DFT results

| Formula | Space group | Method | Lowest q = 0 optical phonon frequency ν_opt (minus sign if imaginary) [cm-1] |
|---|---|---|---|
| RuFe₂Ni | P4/mmm | PBEsol | 171.9 |